## β-LiAsSe2
r²SCAN results
modulus of rigidity (G): 15.4 GPa
Young's modulus (Y): 37.6 GPa
Poisson ratio: 0.22
ρ: 4.37 g/cm³
bulk modulus B: 22.4 GPa
universal anisotropic index: 0.48

## Nb3O7Cl (space group #62)
r2SCAN shifted to the HSE06 gap results
zero-frequency electronic refractive index: 2.20
high-frequency relative permittivity: 4.83
589 nm refractive index: 2.29
long-wavelength refractive-index anisotropy: 0.117
birefringence at a wavelength of 589 nm: 0.143
Abbe's number: 17

## CaFeCmHfO6 (space group #216)
r2SCAN+U results
calculated minimum vertical gap between the valence and conduction bands: 2.41 eV
calculated Eg (with SOC): 2.15 eV

## Fr2RbCmF6 (space group #225)
r²SCAN results
Cm magnetic moment: 6.34 μ_B

## ordered K0.5Na0.5C (space group #62)
r²SCAN results
volume: 19 A^3/atom

## Y2Ir2Ga (space group Immm)
r²SCAN results
interband imaginary permittivity ε″ at 0.5 eV: 64
interband imaginary permittivity ε″ at 0.75 eV: 41
interband imaginary permittivity ε″ at 1 eV: 25
interband imaginary permittivity ε″ at 1.25 eV: 22
interband imaginary permittivity ε″ at 1.5 eV: 19
interband imaginary permittivity ε″ at 2 eV: 10

## ordered Rb0.375K0.5Na0.125Cl (space group #166)
r2SCAN+rVV10 results
E_form: -2.2 eV per atom

## CoEuN3 (space group #12)
HSE results
calculated minimum vertical gap between the valence and conduction bands: 1.44 eV

## Zn2Sr4Ba (space group #65)
r²SCAN results
dNN(Zn–Zn): 2.39 Å
minimum Sr–Zn interatomic distance: 3.34 Å
minimum Ba–Sr interatomic distance: 4.11 Å

## TlRb3Cs2I6 (space group #12)
r2SCAN+rVV10 results
minimum Tl–I interatomic distance: 3.59 Å
minimum Rb–I interatomic distance: 3.60 Å
minimum Cs–I interatomic distance: 3.74 Å

## gamma-In2S3 (space group P-3m1)
r2SCAN+rVV10 results
E_above_hull: 34 meV per atom
cohesive energy Ec: 3.64 eV per atom
ρ: 4.78 g/cm³
lab value: density = 4.75 g/cm³ (γ, layered, stabilised with As); In2S3 (I41/amd): cohesive energy = 3.45 eV per atom (heats of formation)

## SnGaAgTe4 (space group #82)
r2SCAN+rVV10 results
Ag 4d orbital occupancy per atom: 9.9
VBM-referenced center of mass of the occupied Ag 4d partial DOS: -3.83 eV
Ga 4s orbital occupancy per atom: 1.2
VBM-referenced center of mass of the occupied Ga 4s partial DOS: -7.11 eV
Ga 4p orbital occupancy per atom: 1.9
Sn 5s orbital occupancy per atom: 1.4

## C15H16O2S (space group #2)
HSE results
calculated minimum vertical gap between the valence and conduction bands: 2.91 eV
calculated Eg (with SOC): 2.85 eV

## C10H11BrN4 (space group P-1)
r2SCAN+rVV10 results
electric field gradient (EFG) Vzz at bromine nuclei: 67.9 ×10²¹ V/m²
EFG asymmetry parameter η at the Br site: 0.04
Br quadrupolar coupling constant CQ (absolute value): 507 MHz
highest-frequency Br NQR line: 253 MHz

## C9H16B9NO (space group #2)
r2SCAN+rVV10 results
N quadrupolar coupling constant CQ (absolute value): 1.94 MHz
highest-frequency N NQR line: 1.89 MHz

## Al2PdNb (space group #123)
r²SCAN results
interband imaginary permittivity ε″ at 3 eV: 15
interband imaginary permittivity ε″ at 5 eV: 6.7

## Ni2Ti5Ge (space group #140)
r²SCAN results
Ge 4p orbital occupancy per atom: 3.4
centroid of the occupied Ge 4p PDOS (EF = 0): -3.08 eV

## PdY5Te4 (space group #87)
r2SCAN+rVV10 results
modulus of rigidity (G): 30.7 GPa
Young's modulus (Y): 78.7 GPa
Poisson ratio: 0.28
ρ: 6.22 g/cm³
bulk modulus B: 60.0 GPa
universal anisotropic index: 1.2

## SnAlMg6 (space group #123)
r²SCAN results
Al 3p orbital occupancy per atom: 3.5
centroid of the occupied Al 3p PDOS (EF = 0): -2.39 eV
Sn 5s orbital occupancy per atom: 1.8
centroid of the occupied Sn 5s PDOS (EF = 0): -7.45 eV
Sn 5p orbital occupancy per atom: 4.2
centroid of the occupied Sn 5p PDOS (EF = 0): -2.70 eV

## SnCr4S8 (space group #216)
r2SCAN shifted to the HSE06 gap results
zero-frequency electronic refractive index: 3.04
high-frequency relative permittivity: 9.22
589 nm refractive index: 3.08
direct absorption edge (α = 1 μm⁻¹): 1.02 eV
calculated offset of the absorption onset above the band gap: 0.12 eV
direct absorption edge (α = 10 μm⁻¹): 1.86 eV

## Pd2ScLaSi2 (space group #164)
r²SCAN results
reflectance dip wavelength: 600 nm
reflectivity at the dip: 40 %

## SnTlCsBr6 (space group #149)
r2SCAN+rVV10 results
effective mass of electrons: 1.90 m0

## Cr3Nb2B4 (space group #14)
r²SCAN results
volume-normalized absorption cross section of a small nanosphere in water (400–700 nm): 13 μm²/μm³
volume-normalized absorption cross section of a small nanosphere in water (700–1350 nm): 4.9 μm²/μm³

## Cs2SbBr6Cl (space group Fm-3m)
r2SCAN+rVV10 results
electron density-of-states effective mass: 0.23 m0
effective conduction band density of states (300 K): 2.7e+18 cm^-3
CB1–CB2 separation: 3.87 eV
effective mass (holes): 0.68 m0
mh* (DOS): 6.7 m0
Nv at 300 K: 4.3e+20 cm^-3